Simulation summary

With DFT-r2SCAN, we obtain for Ra_Cs in As3 Cs1 Zn4 in #123 (substituted fraction x = 1/4) a substitution energy of -0.46 eV.